LDA gives Y6SiSe3S2 (space group C2/m) a DOS within ~0.4 eV of E_F of 0.385 states/eV per atom.

SevenNet-l3i5 (machine-learned potential) predicts that a neutral Nb-on-Mo antisite in TaNb6MoC4 (space group P3m1) (48-atom cell, from the pure elements) has a formation energy of -0.8 eV.

HSE06 predicts that a neutral W vacancy (VW) in Ta-W compound TaW2 (space group I4/mmm) (calculated in a cell of 27 atoms) has a DOS within ~0.4 eV of E_F of 0.399 states/eV per atom.

r2SCAN gives a neutral O vacancy (VO) (site 2 of 2) in zirconium oxide (Zr4O) (space group R-3) (30-atom supercell, Zr-rich conditions) a formation energy of 0.0 eV.